We ran HSEsol+SOC on a (11-20)-oriented surface of LaTaSi3 in P63/mmc (thickness t = 12.4 Å) (remark: doubtful: it includes the strain energy of another functional's geometry) and found that its surface energy is 1.9 J/m². We ran r2SCAN meta-GGA on the (110) surface of IrCuAl2 in Cmme (8.6 Å film) and found that its surface energy is 1.8 J/m². When a (010)-oriented surface of InAl3P4 in Cm (thickness t = 3.9 Å) is calculated with HSE06 hybrid DFT, the surface energy is 0.7 J/m². We ran r2SCAN meta-GGA on a (010)-oriented surface of Rb4Au2O in C2/m (thickness t = 6.5 Å) and found that its surface energy is 0.2 J/m². When a (001)-oriented surface of B20 PdGa (thickness t = 7.3 Å) is calculated with PET-OMat-S (machine-learned potential), the surface energy is 1.0 J/m². We ran r2SCAN+SOC on a (010)-oriented surface of InGa3N2Sb2 in Cm (thickness t = 7.6 Å) (remark: doubtful: it includes the strain energy of another functional's geometry) and found that its surface energy is 0.3 J/m². We ran HSE06 hybrid DFT on the (110) surface of Zr4Zn3Al in P4/mmm (6.5 Å film) (remark: doubtful: it includes the strain energy of another functional's geometry) and found that its surface energy is 1.7 J/m². We ran r2SCAN meta-GGA on the (010) surface of MgZn6Ga2 in Immm (3.7 Å film) and found that its surface energy is 1.0 J/m². We ran PET-OMat-S (machine-learned potential) on a (100)-oriented surface of UAsTe in P4/nmm (thickness t = 10.2 Å) and found that its surface energy is 0.9 J/m². We ran DFT (PBEsol) on the (110) surface of Ga2GeS in I-42d (7.9 Å film) and found that its surface energy is 0.6 J/m². We ran HSE06 hybrid DFT on a (010)-oriented surface of Ba2SiO2S2 in P21/m (thickness t = 9.1 Å) and found that its surface energy is 0.5 J/m². We ran HISS on a (11-20)-oriented surface of KScS2 in R-3m (thickness t = 7.6 Å) (remark: doubtful: it includes the strain energy of another functional's geometry) and found that its surface energy is 0.6 J/m². We ran DFT (PBEsol) on a (100)-oriented surface of HfNb2B4 in Immm (thickness t = 7.9 Å) and found that its surface energy is 3.7 J/m². We ran HISS on a (010)-oriented surface of Ti3CN2 in Cmcm (thickness t = 12.7 Å) (remark: doubtful: it includes the strain energy of another functional's geometry) and found that its surface energy is 1.8 J/m². When a (111)-oriented surface of AuCu3-type YbIn3 (thickness t = 7.9 Å) is calculated with HISS (remark: doubtful: it includes the strain energy of another functional's geometry), the surface energy is 0.7 J/m². We ran DFT (PBEsol) on the (010) surface of PbS2 in Pnnm (10.5 Å film) and found that its surface energy is 0.2 J/m². When a (100)-oriented surface of Ca2MgNi2 in Immm (thickness t = 10.3 Å) is calculated with r2SCAN meta-GGA, the surface energy is 1.0 J/m². When the (11-20) surface of TiNbMo2N4 in P-6m2 (5.7 Å film) is calculated with HSE06 hybrid DFT (remark: doubtful: it includes the strain energy of another functional's geometry), the surface energy is 2.5 J/m². We ran EAM (force field) on a (100)-oriented surface of Ta8Pt in I4/mmm (thickness t = 9.6 Å) and found that its surface energy is 2.5 J/m². When the (10-10) surface of Fe2CoNi3 in P-3m1 (8.5 Å film) is calculated with DFT (PBEsol), the surface energy is 2.7 J/m². We ran DFT (PBEsol) on the (110) surface of CuInSn2 in P4/mmm (6.8 Å film) and found that its surface energy is 0.4 J/m². We ran MS-B86bl on a (001)-oriented surface of monoclinic GeO2 (thickness t = 7.0 Å) (remark: doubtful: it includes the strain energy of another functional's geometry) and found that its surface energy is 0.8 J/m². We ran r2SCAN+D4 on the (110) surface of Na5Cl4Br in C2/m (7.6 Å film) and found that its surface energy is 0.5 J/m². We ran WC on a (110)-oriented surface of MgHN in Ama2 (thickness t = 8.8 Å) (remark: doubtful: it includes the strain energy of another functional's geometry) and found that its surface energy is 1.0 J/m². We ran r2SCAN meta-GGA on a (11-20)-oriented surface of AuCu2Sn3 in R-3 (thickness t = 10.9 Å) and found that its surface energy is 0.8 J/m². We ran HSE06 hybrid DFT on a (100)-oriented surface of Au8InSn2 in C2/m (thickness t = 14.7 Å) (remark: doubtful: it includes the strain energy of another functional's geometry) and found that its surface energy is 0.5 J/m². We ran DFT (PBEsol) on a (010)-oriented surface of GaAl4P2Sb3 in Cm (thickness t = 8.3 Å) and found that its surface energy is 0.7 J/m². We ran MACE-MPA-0 (machine-learned potential) on a (001)-oriented surface of Ba2PdO3 in Immm (thickness t = 13.2 Å) and found that its surface energy is 0.5 J/m². We ran HSE06 hybrid DFT on a (001)-oriented surface of Au4Cu4Ge in I4/mmm (thickness t = 3.8 Å) (remark: doubtful: it includes the strain energy of another functional's geometry) and found that its surface energy is 1.1 J/m². When the (10-10) surface of Nb2IrCo3 in P63/mmc (12.3 Å film) is calculated with DFT (PBEsol), the surface energy is 2.8 J/m². When a (0001)-oriented surface of Ti3Mo2 in R-3m (thickness t = 4.6 Å) is calculated with r2SCAN meta-GGA, the surface energy is 2.3 J/m². We ran HISS on a (110)-oriented surface of TiPd in P4/mmm (thickness t = 21.7 Å) (remark: doubtful: it includes the strain energy of another functional's geometry) and found that its surface energy is 1.9 J/m².